DFT results

According to r2SCAN+rVV10//rev-vdW-DF2, Mo(111) with adsorbed AlCl3 (remark: the same calculation in rev-vdW-DF2 missed its lab check) has an adsorbate binding energy (negative = attractive) of -4.36 eV and an E$_{form}$ (ref. Al(s), HCl(g), H$_2$(g)) of -7.48 eV.

According to RPA+rSE@PBEsol//r2SCAN+rVV10, H2O adsorbed on bare α-quartz SiO2(0001), closed by siloxane bridges (coverage 0.70 per nm², intact) (remark: not checked against measurements) has an electronic adsorption energy ΔE$_{ads}$, exothermic negative of -0.18 eV.

At the optB88-vdW//rev-vdW-DF2 level, SiH(CH3)3 adsorbed on Ru(0001) precovered with 11.8 Si per nm² (1.02 nm² cell) (remark: the same calculation in rev-vdW-DF2 missed its lab check on clean surfaces; the surface itself rearranges; the layer rearranges into a lower form than its reference) shows an adsorbate binding energy (negative = attractive) of -0.58 eV.

According to RPBE-D3//r2SCAN+rVV10, HfCl$_4$ on the fully Si–H terminated Si(111) surface (non-dissociative adsorption, θ = 0.87 nm⁻²) (remark: not checked against measurements) has an electronic adsorption energy ΔE$_{ads}$, exothermic negative of -0.38 eV.

At the HSE06-D3//r2SCAN+rVV10 level, SiH3(NMe2) adsorbed on hydroxylated monoclinic HfO2(001), with 7.6 bridging OH per nm² (coverage 0.95 per nm², intact) (remark: not checked against measurements; partly dissociated, with a bond stretched by over 18%) shows an electronic adsorption energy ΔE$_{ads}$, exothermic negative of -1.09 eV.

At the RPA@PBEsol//r2SCAN+rVV10 level, TiCl$_4$ adsorbed on the bare (111) facet of Al (non-dissociative adsorption, θ = 0.91 nm⁻²) (remark: not checked against measurements) shows an electronic adsorption energy ΔE$_{ads}$, exothermic negative of -1.30 eV.

According to ωB97M-V//r2SCAN+rVV10, W(CO)$_6$ on NH$_2$/NH-covered amorphous Si$_3$N$_4$ (4.3 and 4.3 per nm², respectively) (non-dissociative adsorption, θ = 0.86 nm⁻²) (remark: not checked against measurements; one small patch, and a learned potential made the glass; the surface is metastable, as it has a lower form; at best metastable, as a reacted form is lower in r2SCAN+rVV10) has an electronic adsorption energy ΔE$_{ads}$, exothermic negative of -0.63 eV.

At the RPBE-D3//r2SCAN+rVV10 level, pyridine adsorbed on amorphous Al2O3 with 7.2 OH per nm² (non-dissociative adsorption, θ = 0.90 nm⁻²) (remark: not checked against measurements; one small patch, and a learned potential made the glass; the surface is metastable, as it has a lower form) shows an electronic adsorption energy ΔE$_{ads}$, exothermic negative of -1.35 eV.